Calculated properties

HSE gives substitutional vanadium on the titanium site in tetragonal SrTiO3 (I4/mcm, #140) (charge -1, spin 1, about C1 symmetry, nucleus: Ti with 6 O at 1.84 to 2.04 Å, 3.85 Å from the atom with the most spin) (remark: not checked against measurements; some of the distortion may be the host's own) a ⁴⁷Ti quadrupolar coupling constant of -11.4 MHz and an EFG asymmetry (Vxx − Vyy)/Vzz of 0.26.